Calculated properties

Task: estimate the r²SCAN result for the ScPuB4 (10-12) surface (P6/mmm).
Answer: energy of hydrogen adsorption with the regularized-restored SCAN (r²SCAN) functional -1.311 eV, DFT-r2SCAN CO adsorption energy -2.40 eV and E_ads(H) − E_ads(CO) (r²SCAN) 1.09 eV

Q: What does r²SCAN give for the NbTi4N4 (001) surface (I4/m)?
A: The energy of hydrogen adsorption with the regularized-restored SCAN (r²SCAN) functional is -0.56 eV, the energy of nitrogen adsorption with the regularized-restored SCAN (r²SCAN) functional is -3.09 eV and the hydrogen adsorption energy minus nitrogen adsorption energy with the r2SCAN meta-GGA functional is 2.527 eV.